{"compound": "4H-carborundum", "system": "sulfur dopant on a carbon site paired with a vanadium dopant on a silicon site, 4H polytype, charge 0, spin 3/2, on the quasi-cubic site of C and the quasi-cubic site of Si, about Cs symmetry, nucleus: Si with 4 C at 1.83 to 1.93 Å, 2.68 Å from the atom with the most spin", "method": "PBEsol on HSE06 geometries", "net spin on the atom (in its Voronoi cell) [electrons]": 0.041}
{"compound": "bare Al(111)", "system": "ordered monolayer of the thiol C12H10S (R-SH → RS* + ½ H2, R = biphenyl-4-yl)", "method": "BEEF-vdW on rev-vdW-DF2 geometries", "remark": "not checked against measurements; a thicker slab binds a little more weakly; a small difference, which magnifies errors", "reaction energy per added molecule (on going from 3.63 to 4.15 per nm², negative if favourable) [eV]": -0.7, "reaction energy per added molecule (on going from 4.15 to 4.84 per nm², negative if favourable) [eV]": 0.0}